Calculated properties

At the rev-vdW-DF2 level, CH3CO* dissociation into CH3* and CO* on Rh(211) (remark: not checked against measurements) shows a reaction energy (each species adsorbed separately) of -0.61 eV.
According to optB88-vdW//r2SCAN+rVV10, the reaction Ru(C6H6)(chd) → Ru(C6H6)* + chd (Ru(C6H6)(chd) = (benzene)(1,3-cyclohexadiene)ruthenium) at a full inhibitor layer of (dimethylamino)trimethylsilane (bound by SiMe3(NMe2) + H* → SiC3H9* + C2H7N; 2.8 per nm²) on amorphous SiO2 with 4.1 OH/nm² (supercell area of 1.45 nm²) (remark: not checked against measurements; a spectator ligand has slipped on or left its metal; one patch of a glass that a learned potential made; the slab has a lower form) has a reaction energy (from the separated reactants to the separated products) of 3.11 eV.
According to r2SCAN+rVV10, the reaction [C2H3O2]* + HfI4 → I* + [C2H3O2]HfI3* at a full inhibitor layer of acetic acid (bound by AcOH → C2H3O2* + ½ H2; 7.6 per nm²) on Ru (0001), bare (supercell area of 1.57 nm²) (remark: not checked against measurements; a chelated product may be lower; a product has no bond to the surface, and might desorb) has a reaction energy (from the separated reactants to the adsorbed products) of -1.41 eV.
At the rev-vdW-DF2 level, the reaction SiH2SiH2* → 2 SiH2* on Si-terminated Mo3Si(110) (remark: not checked against measurements) shows a reaction energy (each species adsorbed separately) of -0.15 eV.
According to r2SCAN+rVV10//rev-vdW-DF2, the reaction SiCl2I2* → SiClI2* + Cl* on Si-terminated tetragonal WSi2(112) (remark: not checked against measurements; an adsorbate has partly split) has a reaction energy (each species adsorbed separately) of -0.80 eV.
According to optB88-vdW//rev-vdW-DF2, the reaction Al(CH3CH(CH2)CH3)2* → Al(CH3CH(CH2)CH3)* + CH3CH(CH2)CH3* on Al-terminated Al3Ta(110) (remark: this method puts whole depositions too far uphill) has a reaction energy (each species adsorbed separately) of 0.22 eV.
At the rev-vdW-DF2//r2SCAN+rVV10 level, the reaction Mo(NMe2)4 → C8H23MoN4* + H* (by C-H scission; Mo(NMe2)4 = tetrakis(dimethylamido)molybdenum) at a full inhibitor layer of (dimethylamino)trimethylsilane (bound by SiMe3(NMe2) → SiC5H14N* + ½ H2; 2.0 per nm²) on W (110), bare (supercell area of 1.48 nm²) (remark: not checked against measurements; a product has no bond to the surface, and might desorb) shows a reaction energy (from the separated reactants to the adsorbed products) of -0.59 eV.
At the optB88-vdW//rev-vdW-DF2 level, the reaction CCHCHCCCO* → CCHCHCC* + CO* on Mo(111) (remark: not checked against measurements) shows a reaction energy (each species adsorbed separately) of -0.24 eV.
According to r2SCAN on r2SCAN+rVV10 geometries, the reaction Si-O + HBr → Si-Br + H-O of one molecule with one Si-O bond in organosilica glass (SiCOH) with Si:CH3 = 3:2 (model composition Si27C18O45H54) (at a typical Si–O–Si linkage of 139°, breaking bond 1.62 Å, target Si bonded to 4 O, leaving O to 2 Si) (remark: the same calculation in r2SCAN+rVV10 missed its lab check on reaction energies; the glass is a bond-switching model) has a reaction energy (from the free gas and the empty glass, negative if favourable) of 0.75 eV.
At the RPBE//rev-vdW-DF2 level, the reaction NH2* + NH* → NH3* + N* on Mo/N-terminated β-Mo2N(001) (remark: not checked against measurements; the program warned about an electronic state) shows a reaction energy (each species adsorbed separately) of 0.06 eV.
According to HSE06-D3(BJ)//r2SCAN+rVV10, the reaction O-H* + HfCp2Me2 → O-Hf(C5H5)2Me* + CH4 (HfCp2Me2 = bis(cyclopentadienyl)dimethylhafnium) on amorphous Al2O3 with 7.2 OH/nm² (supercell area of 1.11 nm²) (remark: not checked against measurements; one patch of a glass that a learned potential made; the slab has a lower form) has a reaction energy (from the separated reactants to the adsorbed products) of -2.82 eV, a reaction energy (from the separated reactants to the separated products) of -2.62 eV and a desorption energy of the gaseous product of 0.20 eV.
At the rev-vdW-DF2//r2SCAN+rVV10 level, the reaction GeCl2(g) → GeCl2* (addition to dangling bonds; the Ge atom bridges the two sites) at the two atoms of one dimer (bare Ge and bare Ge) on otherwise Cl-passivated Si(001)-2×1 surface (surface supercell of 2.36 nm²) (remark: not checked against measurements) shows a reaction energy (from the separated reactants to the product) of -0.79 eV.
According to r2SCAN+rVV10//rev-vdW-DF2, bond cleavage in Ta(NH3)I2* yielding Ta(NH2)I2* + H* on ε-TaN(10-11) terminated by N atoms (remark: this method puts whole depositions too far uphill) has a reaction energy (each species adsorbed separately) of -1.09 eV.
According to optB88-vdW//rev-vdW-DF2, the surface reaction cyclo[CCHCH(O)CHCHCH](ads) → cyclo[CCCH(O)CHCHCH](ads) + H(ads) on Ir(211) (remark: not checked against measurements) has a reaction energy (each species adsorbed separately) of -0.24 eV.
According to HSE06-D3(BJ)//r2SCAN+rVV10, the reaction N-H* + AlMe3 → N-AlMe2* + CH4 (AlMe3 = trimethylaluminium) on amorphous Si3N4 with surface densities of 4.3 NH2 and 4.3 NH per nm² (supercell area of 1.16 nm²) (remark: not checked against measurements; its edge-sharing tetrahedra may be unusually reactive; one patch of a glass that a learned potential made; the slab has a lower form) has a reaction energy (from the separated reactants to the adsorbed products) of -1.74 eV, a reaction energy (from the separated reactants to the separated products) of -1.53 eV, a reaction energy (from the separated reactants to the separated products, with the surface annealed) of -2.37 eV and a desorption energy of the gaseous product of 0.21 eV.
According to RPBE//rev-vdW-DF2, H2O* + Cl* → HCl* + OH* on the Si-terminated (10-11) surface of hexagonal MoSi2 (remark: not checked against measurements) has a reaction energy (each species adsorbed separately) of 0.18 eV.